DFT results

Within r2SCAN, a neutral Si vacancy (V<sub>Si</sub>) (site 2 of 2) in Ti<sub>2</sub>Si (titanium silicide) (P31m, #157) (27-atom cell, Si-rich growth conditions) is found to have a defect formation energy of 3.71 eV.
Va_Al⁰ (13-fold site) in YMn2Al5 (I4/mmm, no. 139) (32-atom cell, from the pure elements) was studied in r2SCAN, where its defect formation energy equals 2.32 eV.
Within r2SCAN+SOC, neutral antisite W on the Mo sublattice (W<sub>Mo</sub>) in ordered W<sub>0.5</sub>Mo<sub>0.5</sub>Al (P4mm, #99) (32-atom supercell, elemental reference states) is found to have a defect formation energy of 0.29 eV.
Neutral antisite Ga on the P sublattice (Ga<sub>P</sub>) (site 1 of 2) in ordered GaP<sub>0.5</sub>As<sub>0.25</sub>Sb<sub>0.25</sub> (Pm, #6) (32-atom supercell, elemental reference states) was studied in PET-OMat-S (machine-learned potential), where its defect formation energy equals 1.59 eV.
Within r2SCAN, the neutral Mn self-interstitial (Mn<sub>i</sub>) in InMnVF<sub>6</sub> (indium manganese vanadium fluoride) (P312, #149) (27-atom supercell, elemental reference states) (remark: doubtful: the cells may be in different spin or electronic states, so their differences needn't come from the stated change) is found to have a defect formation energy of -0.01 eV.
A neutral La vacancy (V<sub>La</sub>) in La-Rh-Cu compound LaRh<sub>2</sub>Cu<sub>4</sub> (I4/mmm, #139) (28-atom supercell, elemental reference states) was studied in HSE06 (remark: doubtful: it includes the strain energy of another functional's geometry), where its defect formation energy equals 3.02 eV.
A neutral Al-on-Ag antisite (5-fold site) in BaAg2Al2 (P4/nmm) (30-atom cell, from the pure elements) was studied in r2SCAN (remark: doubtful), where its defect formation energy equals -0.38 eV.
Within PBEsol, a neutral Te vacancy (site 5 of 10) in HfVPd3Te10 (P1) (30-atom cell, from the pure elements) is found to have a defect formation energy of 1.49 eV.
Within MACE-MPA-0 (machine-learned potential), Va_Cl⁰ in RbLi2InCl6 (R-3, no. 148) (30-atom cell, from the pure elements) is found to have a defect formation energy of 2.56 eV.
A neutral Zr vacancy (V<sub>Zr</sub>) in Zr-Rh-Cu compound ZrRh<sub>2</sub>Cu (Fm-3m, #225) (32-atom supercell, elemental reference states) was studied in optB86b-vdW (remark: doubtful: it includes the strain energy of another functional's geometry), where its defect formation energy equals 4.35 eV.
Within r2SCAN, a neutral N vacancy (V<sub>N</sub>) (next to 3 Al and 1 In) in ordered In<sub>0.2</sub>Al<sub>0.8</sub>N (Imm2, #44) (50-atom supercell, elemental reference states) is found to have a defect formation energy of 4.84 eV.
A neutral O interstitial defect (O<sub>i</sub>) in Zn-Al compound ZnAl (P4/nmm, #129) (32-atom cell, Al-rich growth conditions) was studied in HSE06 (remark: doubtful: it includes the strain energy of another functional's geometry), where its defect formation energy equals -3.34 eV.
Neutral antisite Hg on the Sn sublattice (Hg<sub>Sn</sub>) in HgSnS (mercury tin sulfide) (P-1, #2) (36-atom supercell, elemental reference states) was studied in MS0 (remark: doubtful: it includes the strain energy of another functional's geometry), where its defect formation energy equals 0.57 eV.
Within HSE06, a neutral Y vacancy (V<sub>Y</sub>) in FrY<sub>2</sub>F<sub>7</sub> (francium yttrium fluoride) (Cmmm, #65) (30-atom supercell, elemental reference states) is found to have a defect formation energy of 20.66 eV.
A neutral Al vacancy (V<sub>Al</sub>) (site 2 of 2) in Ti-Ta-Ru-Al compound Ti<sub>2</sub>TaRu<sub>6</sub>Al<sub>3</sub> (P-3m1, #164) (36-atom supercell, elemental reference states) was studied in PET-OMat-S (machine-learned potential), where its defect formation energy equals 4.75 eV.
Within r2SCAN, Va_O⁰ (site 1 of 4) in NbWTi2O8 (Cmm2, no. 35) (24-atom cell, from the pure elements) is found to have a defect formation energy of 6.00 eV.